## BP, doped with 10^17 cm⁻³ Be, grown at 1100 °C with anion share 0.5
HSE (25% exact exchange, 33% in cubic BN) results
acceptor level measured from the valence-band edge: 0.0820 eV

## CaLaPdGa in Amm2, No. 38
r2SCAN results
mass density: 5.69 g/cm³
ΔE vs. competing phases: 47 meV atom⁻¹
cohesion energy: 3.91 eV per atom
electronic DOS g(E$_{F}$): 0.77 per eV per atom

## (211)-oriented Th$_{2}$Al surface in I4/mcm, No. 140
PBE results
surface formation energy: 1.18 J/m²

## silicon (001) face modified by adding 3 Ge and 2 H and removing 1 Si (structure no. 680410)
PBEsol results
energy referenced to the starting point: 0.07 eV

## Ni11In2Te4 in Amm2
r²SCAN+rVV10 results
heat of formation: -0.14 eV per atom

## potassium bismuth tungstate in C2/c, No. 15
r2SCAN results
heat of formation: -2.19 eV per atom

## LaPdSb in P63mc
r²SCAN+rVV10 results
heat of formation: -1.26 eV per atom

## SiC: 4H-SiC with 1 Al and 2 C added, and 2 Si removed, in charge state −1, structure c8959f
PBEsol results
energy referenced to the starting point: -0.43 eV